Simulation summary

1. tetragonal Ga₅AgMg₄ in P4/mmm, tetragonal, (110) facet, 4.2 Å slab: HSE06 (remark: doubtful) workfunction 3.70 eV
2. monoclinic Cu₂UP₂O₁₀ in C2/m, monoclinic, selenium atom occupying an oxygen lattice site (Se(O)) (site 4 of 4), on 1 of 20 sublattice sites: PBEsol+U total spin moment per cell 0.000 Bohr magnetons, max. atomic spin moment m_s 0.706 Bohr magnetons
3. RbMgAgTe2, (100) film, about 9 Å thick, with Se for the outermost Te: HSE06 calculated E_gap 2.03 eV
4. orthorhombic Ir₄FeRu in Pmmm, orthorhombic, neutral iridium vacancy (V(Ir)) (next to 1 Fe, 7 Ir and 4 Ru), 36-atom supercell: HSE03 density of states within about 0.4 eV of the Fermi energy 0.761 states/eV per atom, DOS spin polarization near E_F -4.32 %, max. atomic spin moment m_s 3.516 Bohr magnetons